{"formula": "C12H18N2Zn", "sg": "P-1, no. 2", "xc": "r²SCAN+rVV10", "average N Bader charge [e]": -1.32, "average H Bader charge [e]": 0.01, "average Zn Bader charge [e]": 1.02, "average C Bader charge [e]": 0.12}